DFT results

Task: estimate the DFT-PBEsol result for BaCu<sub>2</sub>GeSe<sub>4</sub> [I222, orthorhombic] (biaxially strained by -1.5% in the (001) plane).
Answer: frequency of the lowest Γ-point optical mode (negative values denote imaginary frequencies) -35.74 cm⁻¹